Task: estimate the r2SCAN+U+rVV10 result for Cr2AuSbO4 (C2/m).
Answer: volumetric mass density 7.03 g/cm³, energy relative to competing phases 233 meV per atom and density of states at the Fermi energy 0.10 per eV per atom

Q: What does r2SCAN give for InCu3O6 (R-3m)?
A: The formation enthalpy is -0.80 eV atom⁻¹.

Task: estimate the r2SCAN result for GeSiO4 (P-421m).
Answer: formation enthalpy -2.33 eV atom⁻¹

Q: What does r2SCAN give for Cu3V5Nb2 (P4/mmm)?
A: The volume is 14.2 Å³ per atom.

Q: What does r2SCAN give for AlPt5Fe2 (Cmmm)?
A: The volumetric mass density is 16.04 g/cm³, the energy relative to competing phases is 11 meV per atom, the cohesive energy is 5.68 eV atom⁻¹ and the density of states at the Fermi energy is 0.43 per eV per atom.

Q: What does r2SCAN give for Hf3O5 (P63/mmc)?
A: The max. atomic moment is 0.11 μB, the spontaneous magnetization is 0.00 T and the magnitude of the spin polarization at the Fermi level is 0.00 %.

Task: estimate the r2SCAN result for Cs8PtAu6 (Fm-3m).
Answer: formation enthalpy -0.26 eV atom⁻¹

Q: What does r2SCAN give for a (12-32)-oriented AlGa4Cu3V12N4 surface (R3)?
A: The surface energy γ is 2.60 J/m^2.